rVV10 run on rhombohedral Pb4Se4SnTe (R3m, #160) (remark: doubtful) finished: hole mass (harmonic mean over directions) = 0.115 m_e